DFT results

* PbPt4Te3 [Pm, no. 6]: r2SCAN-L mean atomic volume 24 Å³/atom